First-principles data

Calculations on a Ga atom (bonded to 4 O; 2.72 Å from the defect) at an O vacancy (charge 0; the missing O was bonded to 1 In, 1 Ga and 1 Zn; nearest metals In at 1.5 Å, Zn at 1.7 Å, Ga at 2.7 Å, Zn at 2.9 Å and Zn at 3.5 Å) in low-density amorphous InGaZnO$_4$ (4.75 g/cm³) with r²SCAN (remark: not checked against measurements; a learned potential made the glass; includes a lasting rearrangement of the glass; with the core hole its sign may differ) yield an initial-state Ga 1s binding-energy shift (relative to its element's mean in the defect-free film) of 0.15 eV and an initial-state Ga 1s binding-energy shift (relative to the same atom without the defect) of 0.10 eV.